Simulation summary

r2SCAN gives VCrSi4 (space group P2) a highest magnetic moment on any atom of 0.92 Bohr magnetons, a magnetization of 0.15 T, a Fermi-level spin polarization magnitude of 71 % and an energy advantage of parallel spin alignment over the best alternative arrangement of 9 meV per magnetic atom.